amorphous Al₂O₃ with 7.2×10¹⁴ OH/cm², reaction O-H* + MoO2Cl2 → O-MoO2Cl* + HCl at a full inhibitor layer of CF3C2H4SH (bound by CF3C2H4SH + OH* → C3H4SF3* + H2O; 2.7 per nm²), in-plane cell area 1.11 nm², pressure of the gas 10 Pa by transition-state theory on rev-vdW-DF2//r2SCAN+rVV10 (remark: not checked against measurements; an unconfirmed saddle; one patch of a glass that a learned potential made; the separated products may be too high; the slab has a lower form; with estimated vibrations) → log10(net TOF / s⁻¹) at 250 °C, without competing reactions -2.9, log10(net TOF / s⁻¹) at 400 °C, without competing reactions -2.4, log10(net TOF / s⁻¹) at 550 °C, without competing reactions -1.9